Simulation summary

Crystal & Space group & Functional & Result \\
\hline
PbCl2-type BaBrCl & Pnma & r2SCAN+rVV10 & volume 30.8 Å³/atom \\
orthorhombic NiSrGe$_2$ & Cmcm, No. 63 & r2SCAN meta-GGA & C11 115 GPa; C12 48.5 GPa; C13 38.5 GPa; C22 137 GPa; C23 70.1 GPa; C33 141 GPa \\
rhombohedral CuCo & R$\bar{3}$m, No. 166 & r2SCAN meta-GGA & unscreened plasma frequency 6.95 eV; rms Fermi velocity ⟨v_F²⟩^(1/2) 6.25 ×10⁵ m/s; bulk resistivity × electron mean free path 8.02 ×10⁻¹⁶ Ω m²; lowest plasma frequency ω$_p$ 6.10 eV; largest principal plasma frequency 7.34 eV; ρλ product along the best axis 6.81 ×10⁻¹⁶ Ω m² \\
rhombohedral Y$_2$SrK$_7$B$_{15}$O$_{30}$ & R32, No. 155 & r2SCAN meta-GGA & heat of formation -2.74 eV/atom \\